According to HSE06, the (010) surface of Sc6SiS5 [C2/m] (11.0 Å film) has a density of states within about 0.2 eV of the Fermi level of 0.400 states/eV per atom.